Calculated properties

| compound | case | method | remark | Arrhenius activation energy for desorption of the gaseous product at 250 °C [eV] | log10 k in s⁻¹ for the product desorption step at 250 °C |
|---|---|---|---|---|---|
| a-SiO$_2$ (4.1 OH/nm²) | reaction OH* + PhPO3H2 → C6H6O3P* + H2O (PhPO3H2 = phenylphosphonic acid), 1.45 nm² cell, gas at 10 Pa | transition-state theory on ωB97M-V//r2SCAN+rVV10 | not checked against measurements; one patch of a glass that a learned potential made; the slab has a lower form | 0.55 | 10.0 |
| OH- and NH-terminated β-Si$_3$N$_4$(0001) (6.0 OH/nm², 6.0 NH/nm²) | reaction O-H* + HfI4 → O-HfI3* + HI, 1.50 nm² cell, gas at 10 Pa | transition-state theory on rev-vdW-DF2//r2SCAN+rVV10 | not checked against measurements; the slab has a lower form | 0.29 | 11.8 |